Computed values

formula & system & method & E$_{vac}$ − E$_{CBM}$ [eV] \\
\hline
GeSe & two-dimensional crystal, +3% biaxial strain in its plane & PBEsol & 3.64 \\